Calculated properties

compound & space group & system & method & remark & electron effective mass m* [m_0] \\
\hline
monoclinic C7H7NO2S4 & P2_1/c, #14 & under 3 GPa & PBEsol+D3(BJ) & doubtful & 3.09 \\
monoclinic C2H7NS & Cc, #9 & under 4.5 GPa & TASK & - & 2.42 \\